First-principles data

| formula | case | method | remark | E_vac − E_CBM [eV] |
|---|---|---|---|---|
| AuBr | sheet | HSE06 | - | 5.36 |
| Sn3V2O8 | ultrathin sheet, both in-plane lattice constants changed by +2.4% | revPBE | - | 3.05 |
| TlF | ultrathin sheet | LDA | - | 2.68 |
| SnSe | ultrathin sheet, both in-plane lattice constants changed by +1.2% | PBE | - | 3.46 |
| ordered SnS1.5Se0.5 | ultrathin sheet, uniaxial strain ε_xx = +1.5%, x ∥ shortest lattice vector | PBEsol | - | 5.33 |
| HfPt3Se8 | ultrathin sheet | PBEsol | - | 4.63 |
| GaTe | ultrathin sheet | HSE06@PBE | - | 3.49 |
| SnSb2Te4 | sheet, +0.75% biaxial strain in its plane | revPBE+D3 | - | 4.05 |
| SnSb2S2Te2 | ultrathin sheet, both in-plane lattice constants changed by +2% | rSCAN | doubtful | 5.04 |
| HfSSe | sheet | LDA | - | 5.36 |
| WMoS4 | sheet, -0.5% biaxial strain in its plane | LDA | - | 4.16 |
| As2Se3 | ultrathin sheet | r²SCAN | doubtful: it relaxed to a cell whose proportions differ from the given one's by over 8% | 3.61 |
| Hf2ZrSnS8 | ultrathin sheet, keeping the Hf2TiSnS8 lattice | LDA | - | 5.77 |
| ordered W0.5Mo0.5O3 | ultrathin sheet, uniaxial strain ε_xx = +0.5%, x ∥ shortest lattice vector | PBEsol+U | doubtful | 6.77 |
| SnS2 | ultrathin sheet, both in-plane lattice constants changed by +4% | PBE | - | 5.41 |
| As4Se3S3 | sheet, +1% uniaxial strain along a shortest lattice vector | PBE0@PBE | doubtful | 3.02 |